DFT results

ωB97X-D3(BJ) gives the gas-phase reaction HF + Si(CH3)(OSiH3)3 → CH4 + SiF(OSiH3)3 (second reactant: a molecular model of a methyl; surface modeled: a low-k organosilicate) an entropy of activation at 298 K and 1 bar (singlet pathway, from separated reactants) of -157.5 J/(mol K) and a ZPE contribution to ΔH‡ relative to the separated reactants on the singlet surface of 2.2 kJ/mol. ωB97X-D3(BJ) predicts that the gas-phase abstraction Ru(C2H5)Cp(CO)2 + H → Ru(CH3CH)Cp(CO)2 + H2 has an entropy change from separated reactants to the transition state on the doublet potential energy surface at 298 K and 1 bar of -96.9 J/(mol K) and a ZPE(TS) − ΣZPE(isolated reactants) for the doublet path of -6.3 kJ/mol. ωB97X-D3(BJ) gives the gas-phase protolysis MoCl5 + (CH3)3CNH2 → Mo((CH3)3CNH)Cl4 + HCl an entropy change from separated reactants to the transition state on the doublet potential energy surface at 298 K and 1 bar of -185.4 J/(mol K) and a ZPE(TS) − ΣZPE(isolated reactants) for the doublet path of -10.4 kJ/mol. ωB97X-D3(BJ) predicts that the gas-phase protolysis SiF4 + CH3OH → SiF3OCH3 + HF has an entropy of activation at 298 K and 1 bar (singlet pathway, from separated reactants) of -147.2 J/(mol K) and a ZPE contribution to ΔH‡ relative to the separated reactants on the singlet surface of -3.0 kJ/mol. ωB97X-D3(BJ) predicts that the gas-phase reaction HfCp2Cl2 + cyclo[NHSiH2NHSiH2] → Hf(cyclo[NSiH2NHSiH2])Cp2Cl + HCl (second reactant: a molecular model of a silazane ring of two Si; surface modeled: silicon nitride) (remark: a structure keeps a stray imaginary mode) has an entropy of activation at 298 K and 1 bar (singlet pathway, from separated reactants) of -182.4 J/(mol K) and a ZPE contribution to ΔH‡ relative to the separated reactants on the singlet surface of -8.4 kJ/mol. ωB97X-D3(BJ) gives the gas-phase reaction H2O + Si(NH2)(OSiH3)3 → NH3 + Si(OH)(OSiH3)3 (second reactant: a molecular model of an amino group on oxide; surface modeled: silicon oxynitride) an entropy of activation at 298 K and 1 bar (singlet pathway, from separated reactants) of -194.3 J/(mol K) and a ZPE contribution to ΔH‡ relative to the separated reactants on the singlet surface of 18.2 kJ/mol. ωB97X-D3(BJ) predicts that MoO2F2 + SiHCl3 → MoO2(SiCl3)F + HF (silylation, gas phase) has an entropy of activation at 298 K and 1 bar (singlet pathway, from separated reactants) of -158.0 J/(mol K) and a ZPE contribution to ΔH‡ relative to the separated reactants on the singlet surface of -5.1 kJ/mol. ωB97X-D3(BJ) gives GeCl4 + Al(C2H5)3 → GeCl3CH2CH3 + Al(C2H5)2Cl (gas-phase ligand exchange) an entropy of activation at 298 K and 1 bar (singlet pathway, from separated reactants) of -194.3 J/(mol K) and a ZPE contribution to ΔH‡ relative to the separated reactants on the singlet surface of 8.3 kJ/mol. ωB97X-D3(BJ) gives In(CH3)3 + SiH2I2 → In(CH3)2I + SiH2ICH3 (gas-phase ligand exchange) an entropy of activation at 298 K and 1 bar (singlet pathway, from separated reactants) of -195.1 J/(mol K) and a ZPE contribution to ΔH‡ relative to the separated reactants on the singlet surface of 7.9 kJ/mol. ωB97X-D3(BJ) gives the gas-phase oxidative addition of CH3CH2I to PtCl2(CO) to form Pt(C2H5)Cl2I(CO) an entropy of activation at 298 K and 1 bar (singlet pathway, from separated reactants) of -176.9 J/(mol K) and a ZPE contribution to ΔH‡ relative to the separated reactants on the singlet surface of -0.7 kJ/mol. ωB97X-D3(BJ) predicts that the gas-phase ligand exchange SiHCl3 + AlH(CH3)2 → SiH2Cl2 + Al(CH3)2Cl has an entropy of activation at 298 K and 1 bar (singlet pathway, from separated reactants) of -174.1 J/(mol K) and a ZPE contribution to ΔH‡ relative to the separated reactants on the singlet surface of 9.3 kJ/mol. ωB97X-D3(BJ) predicts that the gas-phase reaction HfCl4 + cyclo[NHSiH2NHSiH2] → Hf(cyclo[NSiH2NHSiH2])Cl3 + HCl (second reactant: a molecular model of a silazane ring of two Si; surface modeled: silicon nitride) (remark: a structure keeps a stray imaginary mode) has an entropy of activation at 298 K and 1 bar (singlet pathway, from separated reactants) of -160.6 J/(mol K) and a ZPE contribution to ΔH‡ relative to the separated reactants on the singlet surface of -6.8 kJ/mol.